Simulation summary

Calculations on a rhenium-for-silicon substitution in tetragonal molybdenum disilicide [I4/mmm, #139] (rich limits set by the pure elements or spontaneous vacancies, ignoring other compounds) with PBEsol on r2SCAN geometries (remark: not checked against measurements; may not be converged with the cell's size) yield a solution energy (Mo-rich, Re from bulk Re) of 3.37 eV and a solution energy (Si-rich, Re from bulk Re) of 4.28 eV.

With RPBE on r2SCAN geometries, we obtain for an excess Re atom in non-crystalline W₂C (relaxed from the largest voids, mean over sites) (remark: not checked against measurements; a learned potential made the glass; an estimate, as the glass settled further at some sites; the glass settled further at some sites) a solution energy (against bulk Re) of 0.63 eV.

Calculations on Ca on Ni's site in Ni2Al3 [P-3m1] with r2SCAN (remark: not checked against measurements) yield a solution energy (against bulk Ca and bulk Ni) of 4.82 eV.

With optB86b-vdW on r2SCAN geometries, we obtain for a zinc-for-molybdenum substitution in orthorhombic dimolybdenum carbide [Pbcn, #60] (rich limits set by the pure elements or spontaneous vacancies, ignoring other compounds) (remark: not checked against measurements) a solution energy (Mo-rich, Zn from bulk Zn) of 1.67 eV and a solution energy (C-rich, Zn from bulk Zn) of 1.39 eV.

Calculations on a tin-for-aluminum substitution in cubic purple plague [Fm3̄m, #225] with RPBE on r2SCAN geometries (remark: not checked against measurements) yield a solution energy (against bulk Sn and bulk Al) of 0.86 eV.

With r2SCAN, we obtain for a chromium-for-tantalum substitution in hexagonal tantalum nitride [P6̄2m, #189] (the lowest of the inequivalent sites, rich limits set by the pure elements or spontaneous vacancies, ignoring other compounds) (remark: not checked against measurements; may not be converged with the cell's size) a solution energy (Ta-rich, Cr from bulk Cr) of 1.69 eV and a solution energy (N-rich, Cr from bulk Cr) of -1.00 eV.

With RPBE on r2SCAN geometries, we obtain for the iridium interstitial in hexagonal Ta₅N₆ [P6₃/mcm, #193] (remark: not checked against measurements) a solution energy (against bulk Ir) of 5.33 eV.

Calculations on a platinum-for-iridium substitution in cubic IrAl [Pm3̄m, #221] with PBEsol on r2SCAN geometries (remark: not checked against measurements) yield a solution energy (against bulk Pt and bulk Ir) of 0.41 eV.

Calculations on Y on W's site in W2C [P-31m] (rich limits set by the pure elements or spontaneous vacancies, ignoring other compounds) with r2SCAN (remark: not checked against measurements) yield a solution energy (W-rich, Y from bulk Y) of 0.10 eV and a solution energy (C-rich, Y from bulk Y) of 0.05 eV.

With r2SCAN, we obtain for an iridium-for-aluminum substitution in tetragonal Ru₂Al₃ [I4/mmm, #139] (the lowest of the inequivalent sites, rich limits set by the pure elements or spontaneous vacancies, ignoring other compounds) (remark: not checked against measurements) a solution energy (Ru-rich, Ir from bulk Ir) of 0.82 eV and a solution energy (Al-rich, Ir from bulk Ir) of 2.10 eV.

Calculations on an excess Sn atom in non-crystalline Zr₂Al₂O₇ (charge +3, Fermi level at mid-gap, mean over cells' lowest sites) with PBEsol on r2SCAN geometries (remark: not checked against measurements; a learned potential made the glass) yield a solution energy (against bulk Sn) of 1.80 eV and a solution energy (against a free Sn atom) of -1.76 eV.

Calculations on a zinc-for-platinum substitution in cubic platinum dialuminide [Fm3̄m, #225] with optB86b-vdW on r2SCAN geometries (remark: not checked against measurements) yield a solution energy (against bulk Zn and bulk Pt) of 2.42 eV.

Calculations on an interstitial Ir solute atom in hydrogenated amorphous silicon carbonitride SiCN:H (21% H) (charge +2, Fermi level at mid-gap, mean over cells' lowest sites) with PBEsol on r2SCAN geometries (remark: not checked against measurements; the glass is a bond-switching model; the guest binds to a flaw of the glass in some cells; the glass settled further in some cells; an electronic state is unsure) yield a solution energy (against bulk Ir) of 1.63 eV and a solution energy (against a free Ir atom) of -6.75 eV.

Calculations on an excess Ir atom in non-crystalline MgSiO₃ (charge +3, Fermi level at mid-gap, mean over cells' lowest sites) with PBEsol on r2SCAN geometries (remark: not checked against measurements; a learned potential made the glass) yield a solution energy (against bulk Ir) of 5.94 eV and a solution energy (against a free Ir atom) of -2.43 eV.

With HSE06 on r2SCAN geometries, we obtain for a single In impurity atom in glassy SiOₓ with x = 1.75 (charge +3, Fermi level at mid-gap, mean over cells' lowest sites) (remark: not checked against measurements; the glass is a bond-switching model) a solution energy (against a free In atom) of 3.35 eV.

With RPBE on r2SCAN geometries, we obtain for a zirconium-for-silicon substitution in orthorhombic dinickel silicide [Pnma, #62] (rich limits set by the pure elements or spontaneous vacancies, ignoring other compounds) (remark: not checked against measurements) a solution energy (Ni-rich, Zr from bulk Zr) of -0.44 eV and a solution energy (Si-rich, Zr from bulk Zr) of 1.11 eV.

With RPBE on r2SCAN geometries, we obtain for an indium-for-aluminum substitution in cubic rhodium aluminide [Pm3̄m, #221] (rich limits set by the pure elements or spontaneous vacancies, ignoring other compounds) (remark: not checked against measurements) a solution energy (Rh-rich, In from bulk In) of 0.10 eV and a solution energy (Al-rich, In from bulk In) of 1.68 eV.

With r2SCAN on r2SCAN+rVV10 geometries, we obtain for one triplet O2 molecule in a-Y₂Si₂O₇ (at one cell's lowest site, centred 2.59 Å from the nearest atom of the undisturbed glass, closest contact O to O 2.69 Å) (remark: not checked against measurements; a learned potential made the glass; the search can miss sites where the gas takes an electron or reacts) a solution energy (from the free gas, negative if bound) of 0.32 eV.

With r2SCAN on r2SCAN+rVV10 geometries, we obtain for one Ar atom in silicon-rich a-SiN:H ([H] = 13 at.%, cell composition Si₅₂N₅₆H₁₆) (at one cell's lowest site, centred 2.22 Å from the nearest atom of the undisturbed glass, closest contact Ar to H 2.39 Å) (remark: not checked against measurements; the glass is a bond-switching model) a solution energy (from the free gas, negative if bound) of 0.41 eV.

Calculations on one N2 molecule in a-Nb₂O₅ (at one cell's lowest site, centred 2.77 Å from the nearest atom of the undisturbed glass, closest contact N to O 2.78 Å) with r2SCAN on r2SCAN+rVV10 geometries (remark: not checked against measurements; a learned potential made the glass) yield a solution energy (from the free gas, negative if bound) of 0.05 eV.

With PBEsol on r2SCAN geometries, we obtain for a bismuth-for-carbon substitution in trigonal tantalum hemicarbide [P3̄m1, #164] (rich limits set by the pure elements or spontaneous vacancies, ignoring other compounds) (remark: not checked against measurements) a solution energy (Ta-rich, Bi from bulk Bi) of 8.74 eV and a solution energy (C-rich, Bi from bulk Bi) of 10.74 eV.

With rev-vdW-DF2 on r2SCAN+rVV10 geometries, we obtain for one NO molecule in OSG (SiCOH) with one methyl group per Si atom (modeled as Si₂₂C₂₂O₃₃H₆₆) (at one cell's lowest site, centred 2.16 Å from the nearest atom of the undisturbed glass, closest contact N to H 2.45 Å) (remark: not checked against measurements; the glass is a bond-switching model; the search can miss sites where the gas takes an electron or reacts) a solution energy (from the free gas, negative if bound) of -0.22 eV.

Calculations on the bromine interstitial in tetragonal titanium trialuminide [I4/mmm, #139] (most stable site, Br takes a site of Al and pushes that atom out, Br next to 6 Al and 3 Ti, host Al displaced off the lattice sites, Br taken from Br2 gas) with PBEsol on rescaled r2SCAN geometries (remark: not checked against measurements) yield a solution energy (without zero-point energy) of 4.25 eV and a solution energy (with zero-point energy from r2SCAN) of 4.26 eV.

With optB86b-vdW on r2SCAN geometries, we obtain for a potassium-for-niobium substitution in hexagonal niobium disilicide [P6₂22, #180] (rich limits set by the pure elements or spontaneous vacancies, ignoring other compounds) (remark: not checked against measurements) a solution energy (Nb-rich, K from bulk K) of 6.57 eV and a solution energy (Si-rich, K from bulk K) of 4.98 eV.

Calculations on a germanium-for-nitrogen substitution in hexagonal vanadium nitride [P6̄m2, #187] with PBEsol on r2SCAN geometries (remark: not checked against measurements) yield a solution energy (against bulk Ge and N2) of 7.71 eV.

Calculations on interstitial Mo in TiSi [Pnma] with optB86b-vdW on r2SCAN geometries (remark: not checked against measurements; it pushes an atom of Si off its site) yield a solution energy (against bulk Mo) of 5.22 eV.

With PBEsol on r2SCAN geometries, we obtain for Si on Al's site in Al [Fm-3m] (remark: not checked against measurements) a solution energy (against bulk Si) of 0.35 eV.

With RPBE on r2SCAN geometries, we obtain for a gallium-for-osmium substitution in cubic OsAl [Pm3̄m, #221] (remark: not checked against measurements) a solution energy (against bulk Ga and bulk Os) of 0.47 eV.

Calculations on an extra P atom in amorphous TiB2 (relaxed from the largest voids, mean over sites) with PBEsol on r2SCAN geometries (remark: not checked against measurements; a learned potential made the glass; the glass settled further at some sites; an estimate, as the glass settled further at some sites) yield a solution energy (against bulk P) of -0.23 eV.

Calculations on an iridium-for-carbon substitution in cubic zirconium carbide [Fm3̄m, #225] (rich limits set by the pure elements or spontaneous vacancies, ignoring other compounds) with optB86b-vdW on r2SCAN geometries (remark: not checked against measurements) yield a solution energy (Zr-rich, Ir from bulk Ir) of 3.78 eV and a solution energy (C-rich, Ir from bulk Ir) of 4.97 eV.

With r2SCAN, we obtain for the tantalum interstitial in hexagonal molybdenum phosphide [P6̄m2, #187] (remark: not checked against measurements; it pushes an atom of Mo off its site) a solution energy (against bulk Ta) of 6.94 eV.

With r2SCAN, we obtain for a substitutional cadmium impurity in cubic silver [Fm3̄m, #225] (remark: not checked against measurements) a solution energy (against bulk Cd) of -0.20 eV.